Calculated properties

Crystal, Symmetry, Method, Theoretical VBM–CBM gap [eV]
Li8Cu8B9C30N9I16, P2, HSE06 hybrid DFT, 0.92
Mg2Si5O12, C222, HSE06 hybrid DFT, 6.58